CsHSe [P21/m, #11] by HSE06+BSE → binding energy of the lowest direct exciton 1.122 eV, energy of the lowest bright exciton 2.585 eV